{"formula": "alpha-Al₂O₃", "sg": "R3̄c, No. 167", "case": "aluminum-site lanthanum neighboring oxygen-site chlorine (LaAl–ClO), charge 0, spin 1/2, about C1 symmetry, nucleus: Cl with 3 Al at 2.13 to 2.25 Å and 1 La at 2.61 Å, part of the defect, 2.61 Å from the atom with the most spin", "xc": "DD-PBE0 on HSE06 geometries", "remark": "this charge is never the stable one", "Voronoi spin population of the atom [electrons]": 0.057}
{"formula": "monoclinic HfO₂", "case": "hydrogen interstitial neighboring the hafnium vacancy (Hᵢ–V_Hf), spin state with total moment 1 μB for defect charge -2 and 0 μB for defect charge -3", "xc": "HISS", "remark": "one charge is never the lowest (negative U); the host also self-traps holes; such values missed their lab check", "classical (Franck-Condon) emission energy for radiative hole capture at charge -3 [eV]": 0.62, "E_opt (vertical), hole photoionization to the valence band from charge -2 [eV]": 3.95}